DFT results

With PET-OMAD-S (machine-learned potential), we obtain for a neutral native Ti interstitial (Tiᵢ) in Ti₄HfN₄ (I4/m) (36-atom simulation cell, with respect to the elemental phases) a formation energy E_f of 6.54 eV. Calculations on a neutral native O interstitial (Oᵢ) in Ti₃GeO₈ (P-4m2) (48-atom simulation cell, with respect to the elemental phases) with DFT-HSE06 (remark: doubtful: it includes the strain energy of another functional's geometry) yield a formation energy E_f of 1.61 eV. With DFT-PBEsol, we obtain for neutral In on the Y site (In_{Y}) in In₇Y (Fm-3m) (32-site supercell, μ_Y at the Y-rich limit) a formation energy E_f of 2.32 eV. With PET-OMat-S (machine-learned potential), we obtain for the neutral Ni vacancy (V_{Ni}) in InNi₄Y (F-43m) (24-atom simulation cell, with respect to the elemental phases) a formation energy E_f of 1.46 eV. With optPBE-vdW, we obtain for a neutral Pd vacancy in VPdNi6 (P4/mmm) (32-atom cell, from the pure elements) (remark: doubtful: it includes the strain energy of another functional's geometry) a formation energy E_f of 0.86 eV. Calculations on the neutral Zn vacancy (V_{Zn}) (site 1 of 2) in Zn₃Mg₃S₅Se (Cm) (36-atom simulation cell, with respect to the elemental phases) with vdW-DF-cx (remark: doubtful: it includes the strain energy of another functional's geometry) yield a formation energy E_f of 4.28 eV. With vdW-DF2, we obtain for the neutral In vacancy (V_{In}) (site 1 of 4) in Al₃In₄P₄As₃ (P1) (28-atom simulation cell, with respect to the elemental phases) a formation energy E_f of 2.95 eV. With DFT-HSE06, we obtain for neutral In on the Ga site (In_{Ga}) (site 4 of 4) in ordered In₀.₁₂₅Ga₀.₈₇₅P (Amm2) (32-atom simulation cell, with respect to the elemental phases) (remark: doubtful: it includes the strain energy of another functional's geometry) a formation energy E_f of 0.74 eV. Calculations on neutral Ta on the Ti site (Ta_{Ti}) in MoTaTi₂S₈ (Imm2) (24-atom simulation cell, with respect to the elemental phases) with rVV10 yield a formation energy E_f of 0.58 eV. Calculations on neutral Te on the Zn site (Te_{Zn}) (site 2 of 3) in Zn₃Cd₄S₅Te₂ (R3m) (42-atom simulation cell, with respect to the elemental phases) with vdW-DF2 (remark: doubtful: it includes the strain energy of another functional's geometry) yield a formation energy E_f of 3.66 eV. Calculations on neutral Sn on the Se site (Sn_{Se}) in SnLaSe (I4/mmm) (30-atom simulation cell, with respect to the elemental phases) with r2SCAN+SOC (remark: doubtful: it includes the strain energy of another functional's geometry) yield a formation energy E_f of 2.12 eV. Calculations on a neutral Au vacancy (12-fold site) in Au5AgGa (P4/mmm) (28-atom cell, from the pure elements) with PET-OMat-S (machine-learned potential) yield a formation energy E_f of 0.59 eV. Calculations on a neutral Cu interstitial (Cuᵢ) in ordered Sn₀.₁₂₅Ge₀.₈₇₅Se₀.₈₇₅Te₀.₁₂₅ (Pm) (32-atom simulation cell, with respect to the elemental phases) with OFR2 (remark: doubtful: it includes the strain energy of another functional's geometry) yield a formation energy E_f of 0.79 eV. With r2SCAN+SOC, we obtain for the neutral Sn vacancy (V_{Sn}) (site 3 of 5) in Sn₁₂ScLa₃ (P4/mmm) (32-atom simulation cell, with respect to the elemental phases) (remark: doubtful: it includes the strain energy of another functional's geometry) a formation energy E_f of 0.61 eV. With r2SCAN+D3(BJ), we obtain for the neutral Pt vacancy (V_{Pt}) (next to 4 Se and 2 Te) in a sheet of ordered PtSe₁.₅Te₀.₅ (24-atom simulation cell, with respect to the elemental phases) a formation energy E_f of 2.77 eV. Calculations on a neutral native Sn interstitial (Snᵢ) in ordered Sn₀.₂₅Ge₀.₅Si₀.₂₅Se₂ (P-4) (48-atom simulation cell, with respect to the elemental phases) with r2SCAN+D3(BJ)-ATM yield a formation energy E_f of 1.04 eV. With r2SCAN+D3(BJ), we obtain for a neutral native Mg interstitial (Mgᵢ) in Zn₂Sn₃MgO₆ (Pmm2) (24-atom simulation cell, with respect to the elemental phases) a formation energy E_f of -0.20 eV. Calculations on a neutral native Zn interstitial (Znᵢ) in ordered Cd₀.₆₂₅Zn₀.₃₇₅Se (Cm) (32-atom simulation cell, with respect to the elemental phases) with DFT (LDA) (remark: doubtful: it includes the strain energy of another functional's geometry) yield a formation energy E_f of 1.51 eV. With rVV10, we obtain for a neutral I vacancy in Mg2VI6 (P-31m) (27-atom cell, from the pure elements) a formation energy E_f of 3.58 eV. With DFT-r2SCAN, we obtain for the neutral Zn vacancy (V_{Zn}) (site 4 of 5) in Zn₅CdS₆ (Cm) (24-atom simulation cell, with respect to the elemental phases) a formation energy E_f of 4.54 eV. With r2SCAN+SOC, we obtain for neutral Mg on the Hf site (Mg_{Hf}) (site 1 of 2) in Hf₄MgS₈ (C2/m) (26-atom simulation cell, with respect to the elemental phases) (remark: doubtful: it includes the strain energy of another functional's geometry) a formation energy E_f of 0.57 eV. Calculations on neutral Fe on the Co site (Fe_{Co}) (site 2 of 2) in Co₃Fe₅ (P4/mmm) (32-site supercell, μ_Fe at the Fe-rich limit) with BEEF-vdW (remark: doubtful: it includes the strain energy of another functional's geometry) yield a formation energy E_f of -0.10 eV. With DFT-HSE06, we obtain for a neutral H interstitial (Hᵢ) in ScYMg₁₄ (P4/mmm) (64-atom simulation cell, with respect to the elemental phases) (remark: doubtful: it includes the strain energy of another functional's geometry) a formation energy E_f of -0.11 eV. Calculations on a neutral Hf vacancy in HfPd5Cu2 (C2/m) (32-atom cell, from the pure elements) with DFT-r2SCAN yield a formation energy E_f of 4.88 eV.